First-principles data

formula	space group	system	experiment	functional	remark	result
hexagonal PtAg15	P-6m2, #187	neutral silver vacancy (site 4 of 5), 32-atom cell, Pt-rich	-	r2SCAN meta-GGA	doubtful: it includes the strain energy of another functional's geometry	formation energy 0.6 eV
Au2Pd3Sn2	C2/m	-	-	MACE-MPA-0 (machine-learned potential)	doubtful: it relaxed to a cell whose proportions differ from the given one's by over 8%	volume 18 Å³ per atom
SrMg5Bi4	P-3m1	neutral Mg vacancy (6-fold site), 40-atom cell, from the pure elements	-	r2SCAN+D3(BJ)	doubtful: it includes the strain energy of another functional's geometry	formation energy 1.6 eV
MnFe2Ni	R-3m	(11-20) surface, 3.6 Å film	-	r2SCAN meta-GGA	-	density of states within about 0.2 eV of the Fermi level 0.649 states/eV per atom; spin polarisation near the Fermi level -52.00 %; largest spin moment on one atom 4.106 μB
tetragonal SrScP	P4/nmm, #129	(100) face, 16.6 Å film	-	HSE06 hybrid DFT	doubtful: it includes the strain energy of another functional's geometry	surface energy 0.8 J/m²
orthorhombic RuNi5	Pmmn, #59	-	-	PET-OMat-S (machine-learned potential)	-	bulk modulus 190 GPa
monoclinic Bi3SbV4O16	P2, #3	-	-	DFT (PBEsol)	-	formation energy -1.9 eV per atom
orthorhombic Pd3B	Pnma, #62	silver atom occupying a palladium lattice site (13-fold site), 1 in 24	-	DFT (PBEsol)	-	substitution energy 0.7 eV
orthorhombic Ga2AlN2As	Imm2, #44	indium atom occupying an aluminum lattice site, 1 in 5	-	r2SCAN meta-GGA	-	density of states within about 0.4 eV of the Fermi level 0.073 states/eV per atom
tetragonal CaAg2Zn2	I4/mmm, #139	(100) face, 4.2 Å film	-	DFT (PBEsol)	doubtful	density of states within about 0.2 eV of the Fermi level 0.460 states/eV per atom
tetragonal Zr3TiN4H4	I4mm, #107	-	-	r2SCAN meta-GGA	doubtful: the cell and its end members may not have kept one structure	energy of mixing from ZrNH and TiNH in the P4/nmm structure 13.08 meV/atom
CaO (burnt lime)	-	-	band gap = 7.0 eV (NaCl type, approximate value)	HSE06 hybrid DFT	-	theoretical widest gap near the Fermi level 5.318 eV; theoretical gap between filled and empty levels 5.318 eV
orthorhombic GeS2 (germanium disulphide)	Fdd2, #43	tungsten atom occupying a germanium lattice site (site 2 of 2), 1 in 12	-	r2SCAN meta-GGA	-	lattice constant a 12.01 Å; lattice constant b 22.79 Å; lattice constant c 7.101 Å; mean distance from the doped site to its 4 nearest neighbours 2.285 Å; change in volume per atom -3.554 %
α-ThSi2-type calcium disilicide	-	barium atom occupying a calcium lattice site, 1 in 10	-	r2SCAN meta-GGA	-	lattice constant a 4.311 Å; lattice constant c 13.55 Å; mean distance from the doped site to its 12 nearest neighbours 3.277 Å; change in volume per atom 2.571 %
US2O9	P-1	neutral Cu interstitial, 24-atom cell	-	PBEsol+U	-	net spin moment of the cell 1 μB; largest spin moment on one atom 1.049 μB
monoclinic Ag4Hg2Sn2SOTe6	Cm, #8	-	-	r2SCAN meta-GGA	-	formation energy -0.2 eV per atom
orthorhombic Ru2PtAl3	Cmmm, #65	(010) face, 12.6 Å film	-	PBEsol+DMFT	-	theoretical band gap 0.0 eV
Ba4SbS2	P21/m	neutral Ba interstitial, 28-atom cell	-	DFT-LDA	-	density of states within about 0.4 eV of the Fermi level 0.539 states/eV per atom
Ac4CoCl5	C2/m	neutral Ac interstitial, 30-atom cell	-	r2SCAN meta-GGA	doubtful	spin polarisation near the Fermi level 11.78 %; net spin moment of the cell 1.008 μB; largest spin moment on one atom 0.574 μB
DyRu3B2	P6/mmm	-	-	DFT (PBEsol)	-	density of states within about 0.4 eV of the Fermi level 1.373 states/eV per atom; spin polarisation near the Fermi level -53.18 %; largest spin moment on one atom 4.830 μB
trigonal Sc2In3GaN6	P3m1, #156	mercury atom occupying an indium lattice site (site 1 of 3), 1 in 9	-	LAK	-	net spin moment of the cell 1 μB; largest spin moment on one atom 0.126 μB
Mg2TaPd9	P4/mmm	neutral H interstitial, 24-atom cell	-	HSE06 hybrid DFT	-	density of states within about 0.4 eV of the Fermi level 0.403 states/eV per atom
triclinic H2InCl5	P1, #1	-	-	r2SCAN+D3(BJ)	-	hole mass (harmonic mean over directions) 1.852 m_e
orthorhombic MoPd2	Cmcm, #63	(100) face, 16.4 Å film	-	vdW-DF3-opt1	doubtful: it includes the strain energy of another functional's geometry	surface energy 2.6 J/m²
rhombohedral Co3Al3Si	R-3m, #166	arsenic atom occupying a silicon lattice site, 1 in 4	-	PBEsol+DMFT	-	largest lasting moment of a d shell in the paramagnet 0.235 μB; largest instantaneous moment of a d shell 1.316 μB
CaMg2La	Fm-3m	neutral Mg vacancy, 32-atom cell	-	DFT (PBEsol)	-	density of states within about 0.4 eV of the Fermi level 0.970 states/eV per atom
NaLi2CrO4	I-42m	(100) surface, 5.0 Å film	-	HSE06 hybrid DFT	-	electron affinity 3.2 eV
monoclinic Cd2Zn3Te5	Cm, #8	copper atom occupying a cadmium lattice site (site 2 of 2), 1 in 6	-	r2SCAN+D3(BJ)	-	substitution energy 1.4 eV
rhombohedral In2GaAs3	R3, #146	aluminum atom occupying a gallium lattice site (site 1 of 2), 1 in 4	-	SevenNet-l3i5 (machine-learned potential)	-	substitution energy -0.3 eV
Ti3WNi2	P4/mmm	(110) surface, 8.7 Å film	-	HSE06 hybrid DFT	doubtful: it includes the strain energy of another functional's geometry	surface energy 2.3 J/m²
Au7In6Sb2	P-3m1	neutral O interstitial, 45-atom cell	-	BEEF-vdW	-	density of states within about 0.4 eV of the Fermi level 0.360 states/eV per atom
tetragonal Nb7V	I4/mmm, #139	zirconium atom occupying a vanadium lattice site, 1 in 4	-	r2SCAN meta-GGA	-	lattice constant a 4.654 Å; lattice constant c 13.11 Å; mean distance from the doped site to its 8 nearest neighbours 2.915 Å; change in volume per atom 1.605 %